Computed values

compound	space group	theory	remark	enthalpy of mixing ΔH_mix from the I-42d end members SnS2 and SiS2 [meV per atom]
SnSiS4	I-4	HSE06	doubtful: it includes the strain energy of another functional's geometry	-14.39